DFT results

At the r2SCAN level, a Zn atom (bonded to 3 O and 1 H; to 4 O without the defect; 1.83 Å from the defect) at an O vacancy holding one H (charge +1; as H on metal; the missing O was bonded to 4 Zn; nearest metals Zn at 1.8 Å, Zn at 1.9 Å, Zn at 1.9 Å, Zn at 2.7 Å and Ga at 3.8 Å) in amorphous Ga-Zn oxide (Ga:Zn = 1:5) (remark: such values missed their lab check; a learned potential made the glass) shows a ⁶⁷Zn quadrupole coupling constant (C_Q) of -21.2 MHz and an asymmetry parameter of the nuclear quadrupole interaction of 0.62.